Simulation summary

According to DFT-PBEsol, Fe₃GaSi₂ (space group #191) (ε_biax = -1.6% in the (0001) plane) has a density of states within about 0.4 eV of the Fermi level of 0.489 states/eV per atom, a highest zone-centre vibration of the computed cell of 490.4 cm⁻¹, a largest spin moment on one atom of 1.501 μB, an energy relative to the unstrained cell of 9.185 meV/atom and a mean in-plane stress, positive in tension of -7.433 GPa.
According to SOGGA, Ba₂Cu₂HfSe₅ (space group #12) has a volume of 23.6 Å³/atom.
According to DFT-HSE06, LuInF₄ (space group #15) has a lowest optical phonon at the zone centre (negative if imaginary) of 28.46 cm⁻¹.
According to mBEEF, Sr2Au2AsPO8 (space group Amm2) has a hole mass (harmonic mean over directions) of 1.292 m_e.